DFT results

La8Pt3Te5 (space group R-3m)
functional: r2SCAN meta-GGA
density ρ: 7.54 g cm⁻³
E_hull (compound itself excluded from the hull): 21 meV per atom
cohesive energy per atom: 5.35 eV per atom
total density of states (TDOS) at E_F: 0.70 per eV per atom

Zn2HfTiN4 (space group Pmn21)
functional: r2SCAN meta-GGA
G-modulus: 56 GPa
E: 151 GPa

Lu4SiAsSe2 (space group I-4m2), spin-orbit: if heavy
functional: the Boltzmann equation for a metal (r2SCAN, scaled by Ziman's formula, with PBEsol's spin-orbit correction)
phonon contribution to the resistivity at 77 K from Ziman's formula with the r2SCAN functional and any spin-orbit coupling (SOC) correction: 3.04 μΩ cm

BaTiF6 (space group R-3m)
functional: DD-RSH-CAM with spin-orbit coupling
theoretical excess of the smallest direct bandgap over the fundamental bandgap at the DD-RSH-CAM level: 0.12 eV

ZnPtO2 (space group P4_2/mmc)
functional: HSE06 hybrid DFT
theoretical band gap: 1.78 eV

RbGaP2 (space group P2_1), temperature: 900, bands: hse06, carriers: holes, doping: 19
functional: strained cells' stresses (r2SCAN)
longitudinal elastic constant c_l (input to AMSET): 62 GPa

Nb2RuB2 (space group P4/mnc)
functional: r2SCAN meta-GGA
resistivity ρ at 300 K: 66.2 μΩ cm

PF3 (space group P6_3mc)
functional: HSE06+D3
theoretical minimum direct energy gap: 7.56 eV
density ρ: 1.92 g cm⁻³

Re2BeB2 (space group P4/mbm)
functional: r2SCAN meta-GGA
density ρ: 14.03 g cm⁻³
cohesive energy per atom: 6.63 eV per atom
total density of states (TDOS) at E_F: 0.14 per eV per atom

CaGa2Si2As4 (space group R-3m)
functional: r2SCAN+rVV10
G-modulus: 32 GPa
E: 79 GPa

Sr2OI2 (space group Ibam)
functional: HSE06 hybrid DFT
theoretical band gap: 4.42 eV

LuTh2H6 (space group I4/mmm), spin-orbit: if heavy
functional: the Boltzmann equation for a metal (on r2SCAN's electron-phonon coupling, with PBEsol's spin-orbit correction)
electron-phonon resistivity ρ_e-ph at T = 300 K: 13.02 μΩ cm
ρ_ph(300 K) along the best-conducting direction (r2SCAN, SOC-corrected where applicable): 12.30 μΩ cm
resistivity along the most resistive direction divided by that along the least resistive (r²SCAN, any spin-orbit correction included): 1.09
r2SCAN electron mean free path at 300 K, including any spin-orbit correction: 19.9 nm
τ_Drude (300 K, r2SCAN, SOC-corrected where applicable): 33.9 fs
r2SCAN resistivity of a square wire of width 8 nm at 300 K, including any spin-orbit correction: 22.4 μΩ cm

Ba3Sr3Ag4Te14 (space group P63/m)
functional: r2SCAN+rVV10
magnetic moment per atom: 0.00 μ_B/atom

LiMgGa10O16 (space group C2221)
functional: DFT (PBEsol)
cell volume per atom: 10.2 A^3/atom

Sr3SnS4 (space group Pmm2)
functional: r2SCAN+rVV10
density ρ: 3.96 g cm⁻³
cohesive energy per atom: 4.67 eV per atom

SnP (space group Cmcm)
functional: r2SCAN meta-GGA
cell volume per atom: 23.1 A^3/atom